DFT-HSE06 run on La₁₂Nb₃O₂₈Re (Pm) finished: mean atomic volume = 15 Å³/atom
r²SCAN+rVV10 run on BiRu₃Sb₅ (Pc) finished: mean atomic volume = 22 Å³/atom